- In6P3AsSb2 (space group Pm): r2SCAN lattice constant a 7.547 Å, lattice constant b 4.349 Å, lattice constant c 10.65 Å
- Sr2Ba2P2O (space group I4/mmm): r2SCAN mean electron effective mass 0.27 electron masses
- chalcopyrite copper indium disulfide, Ni atom occupying an In lattice site (Ni_In), 1 in every 10 substituted: r²SCAN+rVV10 calculated gap between filled and empty levels 0.000 eV
- Y2ZrAs3 (space group I4/mmm), (110) surface, 5.6 Å film: HSEsol work function 3.50 eV